First-principles data

reaction Ru(chd)(CO)3* → Ru(CO)3* + chd* on Ru(0001) precovered with 10.1 H per nm², 1.59 nm² cell, chd: 1,3-cyclohexadiene / rev-vdW-DF2 (remark: this method missed its lab check on clean surfaces' barriers; the barrier may be too high, as the path starts above the reactants' lowest state; the search may have missed a lower arrangement of the layer; only an estimate, as no saddle converged; the clean surface's value is doubtful) / ΔETS relative to the clean surface (gas-phase reference for both) 0.56 eV
the reaction H2* → 2 H* on Si-terminated tetragonal MoSi2(112) precovered with 3.2 CH per nm², 1.24 nm² cell / rev-vdW-DF2 (remark: this method missed its lab check on clean surfaces' barriers; the surface itself rearranges; it binds differently on the clean surface) / ΔETS relative to the clean surface (gas-phase reference for both) -0.14 eV
HCOOH* → COOH* + H* on Mo(110) precovered with 5.3 Br/nm², simulation cell of 1.12 nm² in the surface plane / rev-vdW-DF2 (remark: this method missed its lab check on clean surfaces' barriers; the barrier may be too high, as the path starts above the reactants' lowest state; the layer rearranges into a higher form than its reference, and a lower one may exist) / ΔETS relative to the clean surface (gas-phase reference for both) 0.63 eV
HCOO* → CO2* + H* on Ir(111) precovered with 13.6 F/nm², simulation cell of 1.03 nm² in the surface plane / optB88-vdW//rev-vdW-DF2 (remark: the same calculation in rev-vdW-DF2 missed its lab check on clean surfaces' barriers; the barrier may be too high, as the path starts above the reactants' lowest state; the saddle is mainly another motion than the bond's breaking; it binds differently on the clean surface) / ΔETS relative to the clean surface (gas-phase reference for both) 0.08 eV
reaction Rh(acac)(cod)* → Rh(CH3C(O)CHC(CH2)O)(cod)* + H* on Rh(111) precovered with 10.2 Si per nm², 1.57 nm² cell, acac: acetylacetonate, cod: 1,5-cyclooctadiene / RPBE//rev-vdW-DF2 (remark: the barrier may be far too high, as the path may not begin at the reactant's lowest pose; only an estimate, as no saddle converged; it binds differently on the clean surface) / ΔETS relative to the clean surface (gas-phase reference for both) -0.96 eV